Calculated properties

| crystal | symmetry | method | remark | net moment [μB per atom] |
|---|---|---|---|---|
| Eu2Sn | P63/mmc | r²SCAN+rVV10 | the magnetic order is undecided | 4.68 |
| CsGaS3 | P21/c | r²SCAN+rVV10 | - | 0.00 |
| VMn4Fe3Al3 | Cmcm | r²SCAN | - | 0.00 |
| NaTi2N3 | Cmc21 | r²SCAN | - | 0.00 |
| Ta7Ir6B7 | P-6 | PBE | - | 0.00 |
| RbFeCl4 | I-42m | r²SCAN+rVV10 | - | 0.83 |
| AgInPo2 | I-42d | HSE06 | - | 0.00 |
| Y2Co2In | Cmmm | r²SCAN | - | 0.00 |
| Ti4ON3 | Pm-3m | PBE | - | 0.00 |
| ScNbFeB2 | Cmmm | r²SCAN | - | 0.00 |
| defect chalcopyrite CdIn2Se4 | I-4 | r²SCAN | - | 0.00 |
| Pt2PdSi | Pnma | PBE | - | 0.00 |